Simulation summary

Task: estimate the RPBE result for Ni-site S at the Σ11 symmetric tilt grain boundary with (113) boundary plane and [1-10] tilt axis in fluorite NiSi2 (one solute per 0.72 nm² of boundary area) (remark: not checked against measurements; the solute relaxes over 1 Å off that site).
Answer: lowest segregation energy, referenced to a substitutional site in bulk NiSi2 (negative values favour segregation) -1.71 eV